First-principles data

[r2SCAN+rVV10] cubic LiPb31Se32 (space group Pm-3m), NM calculation: atomic volume = 28.6 Å^3/atom
[HSE06] tetragonal ordered HfGe0.5Si0.5O4 (space group I-4): atomic volume = 10.0 Å^3/atom
[r²SCAN] tetragonal AgIn2SbTe2 (space group I-4m2): atomic volume = 34.5 Å^3/atom
[r²SCAN] orthorhombic ScZr2N2 (space group Immm): atomic volume = 14.5 Å^3/atom